formula & case & method & remark & result \\
\hline
amorphous InGaZnO_x (In/Ga/Zn molar ratio 3/2/1) & Zn atom (bonded to 5 O at 1.91 to 2.22 Å), defect-free, quenched sample 5 & r2SCAN & such values missed their lab check; a learned potential made the glass & ⁶⁷Zn NQCC (C_Q) -14.0 MHz; asymmetry ηQ of the quadrupole coupling tensor 0.82 \\
a-InZnO (In:Zn = 1:5) & Zn atom (bonded to 4 O at 1.98 to 2.04 Å), defect-free, quenched sample 6 & r2SCAN & such values missed their lab check; a learned potential made the glass & ⁶⁷Zn NQCC (C_Q) 15.2 MHz; asymmetry ηQ of the quadrupole coupling tensor 0.82 \\
amorphous InGaZnO_x (In/Ga/Zn molar ratio 1/1/2) & Zn atom (bonded to 4 O; 3.30 Å from the defect) at an O vacancy with one H 4.3 Å away (charge -1; as H on metal; the missing O was bonded to 2 In and 2 Zn; the metals nearest to the vacant site are In at 1.7 Å, Zn at 1.9 Å, Zn at 2.0 Å, Zn at 2.6 Å and Zn at 3.3 Å) & LAK on r2SCAN geometries & such values missed their lab check; a learned potential made the glass; it may ionize in a larger cell; metals trap two of the electrons, and in HSE06 such forms are almost never as stable as charge +1; includes a lasting rearrangement of the glass & ⁶⁷Zn NQCC (C_Q) -9.2 MHz \\
a-GaZnO (Ga:Zn = 1:1) & Zn atom (bonded to 4 O; 3.03 Å from the defect) at interstitial H (charge -1; as a hydroxyl; nearest metals Zn at 2.4 Å, Zn at 2.5 Å, Ga at 2.6 Å, Ga at 2.8 Å and Zn at 3.0 Å) & LAK on r2SCAN geometries & such values missed their lab check; a learned potential made the glass; metals trap two of the electrons; includes a lasting rearrangement of the glass & ⁶⁷Zn NQCC (C_Q) 28.1 MHz \\
amorphous InGaZnO_x (In/Ga/Zn molar ratio 2/1/3) & Zn atom (bonded to 4 O; 2.48 Å from the defect) at interstitial H (charge -1; as H on metal; nearest metals In at 1.8 Å, Zn at 2.4 Å, Zn at 2.5 Å, In at 2.8 Å and Zn at 3.0 Å) & HSE06 on r2SCAN geometries & such values missed their lab check; a learned potential made the glass; usually not the lowest form at this charge & ⁶⁷Zn NQCC (C_Q) 21.5 MHz \\
a-GaZnO (Ga:Zn = 2:1) & Zn atom (bonded to 4 O; 3.27 Å from the defect) at an O vacancy (charge +2; the missing O was bonded to 2 Ga and 1 Zn; nearest metals Zn at 1.9 Å, Ga at 1.9 Å, Ga at 3.0 Å, Zn at 3.3 Å and Ga at 3.5 Å) & LAK on r2SCAN geometries & such values missed their lab check; a learned potential made the glass & ⁶⁷Zn NQCC (C_Q) 26.2 MHz \\
a-InZnO (In:Zn = 1:3) & Zn atom (bonded to 4 O at 1.97 to 2.03 Å), defect-free, quenched sample 6 & HSE06 on r2SCAN geometries & such values missed their lab check; a learned potential made the glass & ⁶⁷Zn NQCC (C_Q) 15.5 MHz \\
amorphous Ga-Zn oxide (Ga:Zn = 1:2) & Zn atom (bonded to 4 O; 2.08 Å from the defect) at an O vacancy with one H 3.8 Å away (charge -1; as H on metal; the missing O was bonded to 2 Ga and 1 Zn; the metals nearest to the vacant site are Zn at 1.7 Å, Ga at 1.8 Å, Zn at 2.1 Å, Zn at 2.4 Å and Zn at 2.8 Å) & HSE06 on r2SCAN geometries & such values missed their lab check; a learned potential made the glass; metals trap two of the electrons, and in HSE06 such forms are almost never as stable as charge +1 & ⁶⁷Zn NQCC (C_Q) 11.6 MHz \\
a-InZnO (In:Zn = 2:1) & Zn atom (bonded to 4 O at 1.97 to 2.04 Å), defect-free, quenched sample 7 & HSE06 on r2SCAN geometries & such values missed their lab check; a learned potential made the glass & ⁶⁷Zn NQCC (C_Q) 14.2 MHz \\
a-InZnO (In:Zn = 5:1) & Zn atom (neighbours O at 1.90, 1.92 and 1.95 Å; H at 1.74 Å; nearest metal In at 2.84 Å; 1.74 Å from the defect) at interstitial H (charge -1; as H on metal; nearest metals Zn at 1.7 Å, In at 2.2 Å, In at 2.4 Å, Zn at 3.1 Å and In at 3.1 Å) & HSE06 on r2SCAN geometries & such values missed their lab check; a learned potential made the glass; usually not the lowest form at this charge; includes a lasting rearrangement of the glass; the sign means little, as η is near 1 & ⁶⁷Zn NQCC (C_Q) -20.3 MHz; asymmetry ηQ of the quadrupole coupling tensor 0.90 \\
amorphous In-Zn oxide (In:Zn = 1:2) & Zn atom (bonded to 4 O; 3.42 Å from the defect) (the lower in coupling of 2 such) at an O vacancy holding one H (charge -1; as H on metal; the missing O was bonded to 4 Zn; nearest metals Zn at 1.8 Å, Zn at 1.8 Å, Zn at 2.0 Å, Zn at 2.1 Å and Zn at 2.9 Å) & HSE06 on r2SCAN geometries & such values missed their lab check; a learned potential made the glass; it may ionize in a larger cell; metals trap two of the electrons, and in HSE06 such forms are almost never as stable as charge +1 & ⁶⁷Zn NQCC (C_Q) -23.7 MHz \\
amorphous InGaZnO_x (In/Ga/Zn molar ratio 1/3/6) & Zn atom (bonded to 4 O at 1.92 to 2.00 Å) (the higher in coupling of 2 such), defect-free, quenched sample 6 & r2SCAN & such values missed their lab check; a learned potential made the glass & ⁶⁷Zn NQCC (C_Q) -13.5 MHz; asymmetry ηQ of the quadrupole coupling tensor 0.05 \\
a-GaZnO (Ga:Zn = 1:5) & Zn atom (bonded to 4 O; 3.46 Å from the defect) at interstitial H (charge -1; as a hydroxyl; nearest metals Ga at 2.4 Å, Zn at 2.6 Å, Zn at 2.7 Å, Zn at 2.8 Å and Zn at 2.8 Å) & r2SCAN & such values missed their lab check; a learned potential made the glass; metals trap two of the electrons, and in HSE06 such forms are almost never as stable as charge +1; includes a lasting rearrangement of the glass & ⁶⁷Zn NQCC (C_Q) -17.6 MHz; asymmetry ηQ of the quadrupole coupling tensor 0.10 \\
amorphous InGaZnO_x (In/Ga/Zn molar ratio 1/1/4) & Zn atom (bonded to 4 O; 3.98 Å from the defect) at an O vacancy (charge 0; the missing O was bonded to 4 Zn; nearest metals Zn at 1.6 Å, Zn at 1.9 Å, Zn at 1.9 Å, Zn at 3.0 Å and In at 3.6 Å) & HSE06 on r2SCAN geometries & such values missed their lab check; a learned potential made the glass & ⁶⁷Zn NQCC (C_Q) 22.4 MHz \\
amorphous InGaZnO_x (In/Ga/Zn molar ratio 1/2/1) & Zn atom (neighbours O at 1.83, 1.86 and 1.90 Å; nearest metal Ga at 3.10 Å; 2.39 Å from the defect) at an O vacancy (charge +2; the missing O was bonded to 1 In, 1 Ga and 1 Zn; nearest metals Zn at 2.4 Å, Ga at 2.8 Å, In at 2.9 Å, Ga at 3.1 Å and Ga at 3.2 Å) & LAK on r2SCAN geometries & such values missed their lab check; a learned potential made the glass & ⁶⁷Zn NQCC (C_Q) 60.2 MHz; asymmetry ηQ of the quadrupole coupling tensor 0.26 \\
amorphous InGaZnO_x (In/Ga/Zn molar ratio 5/1/6) & Zn atom (bonded to 5 O at 1.89 to 2.37 Å), defect-free, quenched sample 7 & HSE06 on r2SCAN geometries & such values missed their lab check; a learned potential made the glass & ⁶⁷Zn NQCC (C_Q) -15.1 MHz \\
amorphous InGaZnO_x (In/Ga/Zn molar ratio 3/1/1) & Zn atom (bonded to 4 O at 1.89 to 2.05 Å), defect-free, quenched sample 5 & HSE06 on r2SCAN geometries & such values missed their lab check; a learned potential made the glass & ⁶⁷Zn NQCC (C_Q) 22.8 MHz \\